Simulation summary

r2SCAN run on Fe2PtAl (No. 216) finished: N(E_F) with SOC = 0.48 per eV per atom, cohesive energy per atom with spin-orbit coupling (SOC) = 4.96 eV per atom